First-principles data

Formula, Space group, Theory, Vzz(Zn) [×10²¹ V/m²], Zn quadrupolar asymmetry parameter ηQ, abs(CQ) for Zn [MHz], Position of the highest-frequency peak in the zinc NQR spectrum [MHz]
Zn2Ga6Al3, R-3m, r2SCAN, -2.96, 0.00, 8.74, 2.62